Computed values

4H-carborundum, Al atom occupying a C lattice site (Al_C), C_h site, net magnetic moment 2 μB when the charge is +1 and 1 μB when it is 0 by r2SCAN (remark: the same atoms are lower as another defect; the spin is unsure; such barriers missed their lab check, and real ones can be far lower) -> E_b (Marcus), electron capture, q = +1 1.14 eV, activation barrier for capture of a hole at charge 0, Marcus model 0.31 eV
diamond cubic Si (Fd-3m), Ge on Si's site next to S on Si's site, net spin 0 μB at charge +2 and 1 μB at charge +1 by DD-r²SCAN (remark: other motions may carry the capture; the carrier moves to other atoms on the way, and a lower barrier may exist; such barriers missed their lab check, and real ones can be far lower) -> E_b (Marcus), electron capture, q = +2 0.70 eV
HfZrO4 (Pc), S on O's site, on the O site with 2 Hf + 1 Zr neighbours at a mean 2.11 Å, net spin 0 μB at charge +2 and 1 μB at charge +1, in a metastable form at charge +1 by HISS (remark: a lower electronic state was found; one charge is never the lowest (negative U); the carrier changes its orbital on the way; one vibration describes it poorly; such barriers missed their lab check, and real ones can be far lower) -> E_b (Marcus), electron capture, q = +2 0.01 eV
α-quartz silicon(IV) oxide (P3₂21, No. 154), H–vacancy defect pair (Hᵢ–Vac_Si), net spin moment: 1 μB for charge 0, 0 μB for charge -1, metastable defect configuration for charge -1 by HISS (remark: other motions may carry the capture; one vibration describes it poorly; such barriers missed their lab check, and real ones can be far lower) -> E_b (Marcus), electron capture, q = 0 0.41 eV